Calculations on C$_2$H$_{18}$N$_{18}$ (P$\bar{1}$) with r²SCAN+rVV10 yield a mean Bader basin volume V$_{Bader}$ of C of 5.5 Å³, a mean Bader basin volume V$_{Bader}$ of H of 3.1 Å³ and a mean Bader basin volume V$_{Bader}$ of N of 13.5 Å³.

Calculations on LiTb2CuO2Se2 (P-4m2) with r²SCAN yield a mean Bader basin volume V$_{Bader}$ of Li of 3.2 Å³, a mean Bader basin volume V$_{Bader}$ of Tb of 15.1 Å³, a mean Bader basin volume V$_{Bader}$ of Cu of 15.3 Å³, a mean Bader basin volume V$_{Bader}$ of O of 12.3 Å³ and a mean Bader basin volume V$_{Bader}$ of Se of 29.8 Å³.

With r²SCAN+rVV10, we obtain for PbCuInCl6 (P-31c) a mean Bader basin volume V$_{Bader}$ of Pb of 24.6 Å³, a mean Bader basin volume V$_{Bader}$ of Cu of 11.9 Å³, a mean Bader basin volume V$_{Bader}$ of In of 13.7 Å³ and a mean Bader basin volume V$_{Bader}$ of Cl of 29.2 Å³.

With r²SCAN, we obtain for K$_4$PbF$_6$ (R$\bar{3}$c) a mean Bader basin volume V$_{Bader}$ of K of 20.1 Å³, a mean Bader basin volume V$_{Bader}$ of Pb of 19.7 Å³ and a mean Bader basin volume V$_{Bader}$ of F of 18.0 Å³.

Calculations on Zr$_4$Co$_2$In$_3$Ga$_2$ (P2/m) with r²SCAN yield a mean Bader basin volume V$_{Bader}$ of Zr of 15.4 Å³, a mean Bader basin volume V$_{Bader}$ of Co of 16.6 Å³, a mean Bader basin volume V$_{Bader}$ of In of 24.6 Å³ and a mean Bader basin volume V$_{Bader}$ of Ga of 20.9 Å³.

Calculations on ordered K$_{0.5}$Na$_{0.5}$GaBr$_4$ (R$\bar{3}$) with r²SCAN+rVV10 yield a mean Bader basin volume V$_{Bader}$ of K of 25.2 Å³, a mean Bader basin volume V$_{Bader}$ of Na of 9.8 Å³, a mean Bader basin volume V$_{Bader}$ of Ga of 12.6 Å³ and a mean Bader basin volume V$_{Bader}$ of Br of 39.2 Å³.

Calculations on Ca$_2$VPt$_4$Ge$_3$ (P$\bar{4}$m2) with r²SCAN yield a mean Bader basin volume V$_{Bader}$ of Ca of 13.2 Å³, a mean Bader basin volume V$_{Bader}$ of V of 11.6 Å³, a mean Bader basin volume V$_{Bader}$ of Pt of 24.1 Å³ and a mean Bader basin volume V$_{Bader}$ of Ge of 16.5 Å³.

Calculations on SrWF$_5$ (C2/c) with r²SCAN+U yield a mean Bader basin volume V$_{Bader}$ of Sr of 17.1 Å³, a mean Bader basin volume V$_{Bader}$ of W of 14.9 Å³ and a mean Bader basin volume V$_{Bader}$ of F of 17.1 Å³.

With r²SCAN+rVV10, we obtain for Cs3Sr2Br7 (I4/mmm) a mean Bader basin volume V$_{Bader}$ of Cs of 43.2 Å³, a mean Bader basin volume V$_{Bader}$ of Sr of 18.3 Å³ and a mean Bader basin volume V$_{Bader}$ of Br of 45.9 Å³.

Calculations on Ba$_6$HgTe$_3$I$_2$ (C2/m) with r²SCAN+rVV10 yield a mean Bader basin volume V$_{Bader}$ of Ba of 30.9 Å³, a mean Bader basin volume V$_{Bader}$ of Hg of 57.7 Å³, a mean Bader basin volume V$_{Bader}$ of Te of 55.4 Å³ and a mean Bader basin volume V$_{Bader}$ of I of 53.0 Å³.

With r²SCAN, we obtain for Ti$_2$IrPdCu$_2$Al$_2$ (P$\bar{4}$m2) a mean Bader basin volume V$_{Bader}$ of Ti of 9.5 Å³, a mean Bader basin volume V$_{Bader}$ of Ir of 26.4 Å³, a mean Bader basin volume V$_{Bader}$ of Pd of 22.8 Å³, a mean Bader basin volume V$_{Bader}$ of Cu of 14.8 Å³ and a mean Bader basin volume V$_{Bader}$ of Al of 7.3 Å³.

With r²SCAN, we obtain for Ag$_6$GaSn (P4/mmm) a mean Bader basin volume V$_{Bader}$ of Ag of 17.8 Å³, a mean Bader basin volume V$_{Bader}$ of Ga of 15.9 Å³ and a mean Bader basin volume V$_{Bader}$ of Sn of 20.4 Å³.

Calculations on tetragonal Au2NdGe2 (I4/mmm) with r²SCAN yield a mean Bader basin volume V$_{Bader}$ of Nd of 20.8 Å³, a mean Bader basin volume V$_{Bader}$ of Au of 22.3 Å³ and a mean Bader basin volume V$_{Bader}$ of Ge of 18.2 Å³.

With r²SCAN, we obtain for Sr$_6$Au$_3$Zn (P2$_1$/m) a mean Bader basin volume V$_{Bader}$ of Sr of 27.0 Å³, a mean Bader basin volume V$_{Bader}$ of Au of 49.9 Å³ and a mean Bader basin volume V$_{Bader}$ of Zn of 44.1 Å³.

With r²SCAN+rVV10, we obtain for MnAuTe$_4$ (C2/m) a mean Bader basin volume V$_{Bader}$ of Mn of 13.0 Å³, a mean Bader basin volume V$_{Bader}$ of Au of 23.1 Å³ and a mean Bader basin volume V$_{Bader}$ of Te of 31.0 Å³.

Calculations on monoclinic IrRb2Cl2F4 (C2/m) with r²SCAN yield a mean Bader basin volume V$_{Bader}$ of Rb of 26.3 Å³, a mean Bader basin volume V$_{Bader}$ of Ir of 12.8 Å³, a mean Bader basin volume V$_{Bader}$ of Cl of 29.6 Å³ and a mean Bader basin volume V$_{Bader}$ of F of 16.0 Å³.

Calculations on Cs$_2$RbBAs$_2$ (C2/c) with r²SCAN+rVV10 yield a mean Bader basin volume V$_{Bader}$ of Cs of 40.2 Å³, a mean Bader basin volume V$_{Bader}$ of Rb of 31.2 Å³, a mean Bader basin volume V$_{Bader}$ of B of 15.6 Å³ and a mean Bader basin volume V$_{Bader}$ of As of 45.6 Å³.

With r²SCAN, we obtain for barium magnesium tantalum oxide (P$\bar{3}$m1) a mean Bader basin volume V$_{Bader}$ of Ba of 21.3 Å³, a mean Bader basin volume V$_{Bader}$ of Mg of 4.7 Å³, a mean Bader basin volume V$_{Bader}$ of Ta of 9.0 Å³ and a mean Bader basin volume V$_{Bader}$ of O of 13.2 Å³.

With r²SCAN, we obtain for Na$_4$CrTi$_3$S$_8$ (R3m) a mean Bader basin volume V$_{Bader}$ of Na of 8.8 Å³, a mean Bader basin volume V$_{Bader}$ of Cr of 9.9 Å³, a mean Bader basin volume V$_{Bader}$ of Ti of 9.7 Å³ and a mean Bader basin volume V$_{Bader}$ of S of 27.2 Å³.

With r²SCAN, we obtain for Al$_2$TeO$_6$ (Pnnm) a mean Bader basin volume V$_{Bader}$ of Al of 3.3 Å³, a mean Bader basin volume V$_{Bader}$ of Te of 8.2 Å³ and a mean Bader basin volume V$_{Bader}$ of O of 12.7 Å³.

With r²SCAN+rVV10, we obtain for Co$_2$Ta$_4$Se$_{13}$ (C2/m) a mean Bader basin volume V$_{Bader}$ of Co of 11.1 Å³, a mean Bader basin volume V$_{Bader}$ of Ta of 13.1 Å³ and a mean Bader basin volume V$_{Bader}$ of Se of 26.2 Å³.

With r²SCAN, we obtain for Sc2Ta3Ge4 (P21/c) a mean Bader basin volume V$_{Bader}$ of Sc of 11.4 Å³, a mean Bader basin volume V$_{Bader}$ of Ta of 16.6 Å³ and a mean Bader basin volume V$_{Bader}$ of Ge of 21.1 Å³.

With r²SCAN+rVV10, we obtain for C12H28B10Si2 (C2/m) a mean Bader basin volume V$_{Bader}$ of Si of 4.4 Å³, a mean Bader basin volume V$_{Bader}$ of B of 5.7 Å³, a mean Bader basin volume V$_{Bader}$ of C of 14.6 Å³ and a mean Bader basin volume V$_{Bader}$ of H of 8.6 Å³.

With r²SCAN, we obtain for WNi3Rh (P21/m) a mean Bader basin volume V$_{Bader}$ of W of 13.3 Å³, a mean Bader basin volume V$_{Bader}$ of Ni of 10.9 Å³ and a mean Bader basin volume V$_{Bader}$ of Rh of 14.5 Å³.